TiO₂(B), (110) surface plane, 3.6 Å thin film
functional: HSEsol
computed bandgap energy: 4.75 eV
experimental value: TiO2 (TiO2 (B), C2/m): band gap 3.0 eV (n-type)

LiInSe2 [Pna21], (010) surface, 8.6 Å film
functional: r2SCAN+rVV10
remark: doubtful: it includes the strain energy of another functional's geometry
γ_surf: 0.50 J m-2

t-HfO₂ (100) surface, 10.7 Å thin film
functional: SevenNet-0 (machine-learned potential)
γ_surf: 0.98 J m-2

NiAs-type SnCu (101̄0) surface, 7.3 Å thin film
functional: DFT (LDA)
WF: 4.33 eV